compound  symmetry  system  theory  remark  result
LiTa2NbO8  Cm  -  PBEsol  doubtful  electron effective mass 2.45 electron masses
ordered Ga0.4Al0.6N  R3m  -3.6% isotropic strain within the (0001) plane  PBEsol  without LO-TO splitting  highest zone-center phonon 868 cm⁻¹
Cu1 Ni1 Pt2 Zr8  I4/mmm  -  HSE06  -  density of states within about 0.4 eV of the Fermi level 0.537 states/eV per atom; energy of mixing from Zr4PtCu and Zr4PtNi in the P4/mmm structure 8.253 meV/atom
GaAlB2Sb4  Pmm2  +3% biaxial strain in the (001) plane, other dimensions held  r2SCAN  -  mean distance to the nearest neighbour 2.473 Å; shortest distance from Sb to its first shell of neighbours 2.413 Å; longest distance from Sb to its first shell of neighbours 2.651 Å
Cu1 Hf1 Pd1  I4mm  -  r2SCAN  -  resistivity times mean free path, ρλ (in the basal plane) 13.83 10⁻¹⁶ Ω m²; resistivity times mean free path, ρλ (along c) 18.54 10⁻¹⁶ Ω m²
ordered Y2Mg0.5Zn0.5  P4/mmm  -  PBEsol  without LO-TO splitting  highest zone-center phonon 211 cm⁻¹
Ag1 Au1 Mg1 Zr1  F-43m  -  r²SCAN+SOC  -  calculated band gap 0.00 eV
ordered AlAs0.75Sb0.25  P3m1  -  SG4  -  lowest optical phonon at the zone centre (negative if imaginary) 41.33 cm⁻¹
rock-salt ZrN  Fm-3m  -2.4% biaxial strain in the (111) plane  LAK  -  density of states within about 0.2 eV of the Fermi level 0.318 states/eV per atom; mean Fermi velocity 10.12 10⁵ m/s; mean in-plane stress, positive in tension -10.94 GPa
Mo2 Nb1 Ti1  F-43m  -  LDA  -  calculated band gap 0.00 eV
Ga1 Hf2 P1  Cmcm  -  BEEF-vdW  -  formation energy -0.85 eV per atom
Cr4 In1  I4/m  -  LDA  doubtful: it includes the strain energy of another functional's geometry  formation energy 0.28 eV per atom
Ag1 Ir1 Sc2  Fm-3m  at the lattice parameters of Sc2IrCu  HISS  -  density of states within about 0.2 eV of the Fermi level 0.350 states/eV per atom; mean Fermi velocity 6.849 10⁵ m/s
Co4 Ge3 Ti1  I4/mmm  -  r2SCAN  doubtful  elastic constant C44 34.75 GPa; Poisson's ratio (Hill average) 0.370; longitudinal speed of sound in a polycrystal 5.446 km/s; transverse speed of sound in a polycrystal 2.475 km/s; elastic Debye temperature 360.9 K
Hg1 Mg1 S1 Se2 Zn1  Cc  -  HSE06  -  calculated band gap 1.87 eV
SrRhIrGe2  I-4m2  -  PET-OMat-S (machine-learned potential)  -  volume 19.5 Å³ per atom
La2 O2 Te1  P-3m1  -  r2SCAN  -  calculated smallest direct gap 1.634 eV
Al2 Bi1 K1 O6  R3  at 8 GPa  r²SCAN+D3(BJ)  doubtful  static dielectric constant 11.9
Au1 Ca2 N1 Zn1  P4/mmm  -  LDA  -  formation energy -0.73 eV per atom
ordered GeS1.5Se0.5  Pm  at the lattice parameters of Hf2S3Se  rVV10  without LO-TO splitting  highest zone-center phonon 314 cm⁻¹
Al1 La1 Mg1 Y1  Imm2  -  PBEsol  -  density of states within about 0.4 eV of the Fermi level 0.711 states/eV per atom; highest zone-centre vibration of the computed cell 229.6 cm⁻¹
Cl1 F1 I1 Sc1  R3m  -  SevenNet-l3i5+D3(BJ) (machine-learned potential)  -  formation energy -2.43 eV per atom
stannite-type Cu2CdSiTe4  -  -  sX-LDA  -  volume 27.7 Å³ per atom
ordered Mg0.5Cd0.5S0.25Se0.75  P3m1  +2% (11-20) biaxial strain, out-of-plane dimension fixed  PBEsol  -  energy relative to the unstrained cell 7.192 meV/atom; mean in-plane stress, positive in tension 2.115 GPa
Sc6RhP2  P-62m  -  PET-OMat-S (machine-learned potential)  -  shear modulus (Hill average) 35.57 GPa; Young's modulus (Hill average) 93.75 GPa; elastic constant C11 127.7 GPa; elastic constant C12 74.03 GPa; elastic constant C13 67.99 GPa; elastic constant C33 103.0 GPa
Mg2AuIn  P4/mmm  -  PBEsol  -  density of states within about 0.2 eV of the Fermi level 0.327 states/eV per atom; mean Fermi velocity 12.02 10⁵ m/s; shear modulus (Hill average) 18.81 GPa; Young's modulus (Hill average) 51.62 GPa; elastic constant C11 106.1 GPa; elastic constant C12 29.53 GPa
Na2 O1  P-3m1  -  PBE0  -  calculated smallest direct gap 2.532 eV
Be1 Ge1 Te4 Zn1  I-4  -  r2SCAN  without LO-TO splitting  highest zone-center phonon 442 cm⁻¹
RbTaSBr4  C2  -  optB88-vdW  -  volume 30.8 Å³ per atom
ordered Cs0.5Rb0.5PbBr3  Pmn21  -  PET-OMat-S+D3(BJ) (machine-learned potential)  -  formation energy -1.56 eV per atom
HfZr2MoN4  P-6m2  -  PET-MAD-S 1.6 (machine-learned potential)  -  lowest optical phonon at the zone centre (negative if imaginary) 97.75 cm⁻¹
O5 Sc2 Se1 Sr3  P4/mmm  -  N12  -  calculated band gap 3.03 eV